First-principles data

| compound | space group | theory | remark | result | experiment |
|---|---|---|---|---|---|
| PtRuSc2 | P4/mmm, no. 123 | r2SCAN | metallic, and in good metals electrons carry most of the heat | ratio of bulk modulus to shear modulus 2.10; longitudinal wave velocity 5.20 km/s; speed of sound (transverse waves) 2.81 km/s; mean sound velocity vm 3.13 km/s; θD 364 K; minimum lattice thermal conductivity κ_min 0.92 W/m·K | - |
| CsCl-type TlLi | - | r2SCAN | - | E_form -0.3 eV atom⁻¹ | formation enthalpy -53.6 kJ/mol (β-brass type, 298 K) |
| MoNb2Zr | Immm, no. 71 | r2SCAN | - | interband contribution to ε2 at 3 eV 20; interband contribution to ε2 at 5 eV 15 | - |
| Nb5H4 | I4/m, no. 87 | r2SCAN | - | small-sphere absorption in water over the 400–700 nm range 12 μm²/μm³; small-sphere absorption in water over the 700–1350 nm range 4.5 μm²/μm³ | - |